Simulation summary

O6 Pb2 Ti1 Zr1 in Pmm2, No. 25 / r²SCANh / calculated minimum direct energy gap: 3.462 eV
Sn3SSe2 in Cmmm, +2.4% shear strain between [100] and [001] / TASK (remark: doubtful: the k-points may have missed a band edge, or a crossing of bands) / calculated minimum direct energy gap: 0.508 eV
Ba1 Br1 N1 Sr1 in R3m, No. 160, under uniaxial strain of +2.4% in the [0001] direction, other dimensions fixed / LAK / calculated minimum direct energy gap: 1.953 eV
Bi2O3 in Fdd2, +2% biaxial strain in the (010) plane / PBE / calculated minimum direct energy gap: 1.932 eV; vs observed: unstrained Bi2O3 (β, tetragonal, P-421c): band gap = 2.58 eV
HfO2 in P42/nmc / GW (G0W0@PBE) / calculated minimum direct energy gap: 6.424 eV; vs observed: HfO2 (phase not stated): smallest direct gap = 5.9 eV
Hf1 O4 Zr1 in Pc, No. 7, biaxially strained by +2% in the (100) plane / PBE / calculated minimum direct energy gap: 3.948 eV
Al3 N1 P2 in I-4m2, No. 119 / PBE / calculated minimum direct energy gap: 0.828 eV
Br8 Sb1 Ta1 in P2/m, No. 10 / optB88-vdW / calculated minimum direct energy gap: 0.489 eV
Al3 Ga1 In2 N6 in Cm, No. 8, biaxially strained by -1.5% in the (001) plane / PBE / calculated minimum direct energy gap: 1.450 eV
S1 Se3 Te2 Zn6 in P3m1, No. 156, P = 4.5 GPa / PW91 / calculated minimum direct energy gap: 0.490 eV
β-MoSi<sub>2</sub> in P6<sub>2</sub>22, No. 180 / HSE06 / calculated minimum direct energy gap: 1.141 eV
Al1 La1 O6 Pb1 Ti1 in F-43m, No. 216 / HSE06 / calculated minimum direct energy gap: 4.108 eV
α-LiAlO<sub>2</sub> / HSE06@PBE / calculated minimum direct energy gap: 8.103 eV
GeSb2S4, sheet / HSE06 / calculated minimum direct energy gap: 0.676 eV
O6 Sn5 Zn1, free-standing 2D crystal / PBEsol / calculated minimum direct energy gap: 2.646 eV
C6 Si5 Sn1 in P3m1, No. 156 / PBE0@PBE / calculated minimum direct energy gap: 4.155 eV